Calculated properties

| compound | system | method | remark | shift of the top interface's electron barrier from the stoichiometric interface's [eV] |
|---|---|---|---|---|
| shorted FeCAP made of (001)-oriented Pca21 Hf$_{0.5}$Zr$_{0.5}$O$_{2}$ and (100)-oriented, oxygen-terminated RuO$_{2}$ electrodes | 8 cation planes thick, ordered alloy, rutile RuO2 strained to fit the film, abrupt single-domain model, polarization counted from cubic fluorite, with 1/2 O removed and 1/2 N added for each outermost cation at its top interface, polarized away from the top interface | RPBE on r²SCAN+rVV10 geometries | not checked against measurements; an electrode reconstructed; sensitive to spin; sensitive to spin in the reference capacitor; the reference film became distorted at an interface | -0.72 |
| shorted FeCAP made of (001)-oriented Pca21 ZrO$_{2}$ and (111)-oriented, titanium-terminated TiN electrodes | 8 cation planes thick, rock-salt TiN strained to fit the film, abrupt single-domain model, polarization counted from cubic fluorite, with 1/2 F added for each outermost cation at its top interface, polarized toward the top interface | r²SCAN+rVV10 | not checked against measurements; a band edge is near the Fermi level in r2SCAN+rVV10, so carriers may spill into the film in the reference capacitor; electrons in the film probably pin an interface's barrier in the reference capacitor | 0.58 |
| orthorhombic (Pca2_1) Hf$_{0.5}$Zr$_{0.5}$O$_{2}$(001) ferroelectric capacitor with W(110) electrodes at zero bias | 8 cation planes thick, ordered alloy, bcc W strained to fit the film, single domain, polarization counted from cubic fluorite, with Ge in place of all the outermost cations at its top interface, polarized toward the top interface | PBEsol on r²SCAN+rVV10 geometries | not checked against measurements; an interface reacted | -0.56 |
| shorted Hf$_{0.5}$Zr$_{0.5}$O$_{2}$-based FeCAP (Pca21 phase, (111) orientation) with Ir(111) electrodes | 6 cation planes thick, ordered alloy, fcc Ir strained to fit the film, abrupt single-domain model, polarization counted from cubic fluorite, with 1/2 F added for each outermost cation at its top interface, polarized toward the top interface | TASK on r²SCAN+rVV10 geometries | not checked against measurements | 0.25 |
| a shorted capacitor of wurtzite Al0.67Sc0.33N (0001) between Mo(110) electrodes | 8 cation planes thick, ordered alloy with zigzag chains of the rarer cation, bcc Mo strained to fit the film, abrupt single-domain model, with Sc in place of all the outermost cations at its top interface, polarized toward the top interface | RPBE on r²SCAN+rVV10 geometries | not checked against measurements | 0.78 |
| a shorted capacitor of polar (Pca21) Hf0.5Zr0.5O2 (001) between N-ended TiN(111) electrodes | 8 cation planes thick, ordered alloy, rock-salt TiN strained to fit the film, abrupt single-domain model, polarization counted from cubic fluorite, with 1 O removed for each outermost cation at its top interface, polarized toward the top interface | PBEsol on r²SCAN+rVV10 geometries | not checked against measurements; an electrode reconstructed; an electrode reconstructed in the reference capacitor | -3.36 |